Simulation summary

According to r2SCAN, CaMn2Bi2 (P21/m) (remark: not the ground state) has a lattice constant a of 7.692 Å, a lattice constant b of 4.211 Å, a lattice constant c of 8.127 Å, a density of 7.219 g/cm³, a mean distance to the nearest neighbour of 2.938 Å and a β of the conventional cell of 96.98 °.